Computed values

DFT-r2SCAN gives Ir6TiMg5 (001) (space group #71) (6.5 Å thick) a density of states within about 0.2 eV of the Fermi level of 0.725 states/eV per atom.
DFT-HSE06 predicts that Sn2Au9Ca3 (010) (space group #12) (10.4 Å thick) (remark: doubtful) has a density of states within about 0.2 eV of the Fermi level of 0.322 states/eV per atom.
DFT-r2SCAN predicts that a (001) film of BaSr (about 10 Å thick) has a density of states within about 0.2 eV of the Fermi level of 1.385 states/eV per atom.
HISS predicts that dhcp FeH (remark: doubtful: the run may have ended in a false, metastable or unconverged electronic or spin state) has a density of states within about 0.2 eV of the Fermi level of 0.161 states/eV per atom, a spin polarisation near the Fermi level of -52.21 % and a largest spin moment on one atom of 2.941 μB.
DFT-r2SCAN gives Zr2BTe (11-20) (space group #194) (5.4 Å thick) a density of states within about 0.2 eV of the Fermi level of 0.514 states/eV per atom.
DFT (LDA) predicts that a nanosheet of Pt3VS2Se6 (space group #6) (2-layer) has a density of states within about 0.2 eV of the Fermi level of 0.309 states/eV per atom, a spin polarisation near the Fermi level of 65.68 % and a largest spin moment on one atom of 1.118 μB.
DFT-r2SCAN predicts that a (10-10) thin film of In2Rh (~13 Å thick, outermost In replaced by Mg) has a density of states within about 0.2 eV of the Fermi level of 0.438 states/eV per atom.
MS-B86bl gives the (001) surface of Sc3Se2S (space group Immm) (11.4 Å film) a density of states within about 0.2 eV of the Fermi level of 0.467 states/eV per atom.